r2SCAN+rVV10 shifted to the HSE06 gap predicts that Ag2HgSeSiTe3 (Cm) has a n∞ of 3.12, an ion-clamped dielectric constant of 9.76, a refractive index at a wavelength of 589 nm of 3.44, a long-wavelength birefringence of 0.410, a Δn at 589 nm of 0.171 and a direct optical absorption onset E_onset at 1 μm⁻¹ of 0.99 eV.